Task: estimate the r2SCAN result for HfV2O7 (hafnium pyrovanadate) (R-3m).
Answer: magnetic moment per atom 0.00 μB per atom